According to RPBE, Mg at the Σ5 (310)[001] symmetric tilt grain boundary in fcc Al (0.99 solute atoms per nm²) (remark: the same calculation in r2SCAN missed its lab check) has an E_seg at the most stable site (reference: most stable site in bulk Al, negative = bound) of -0.49 eV.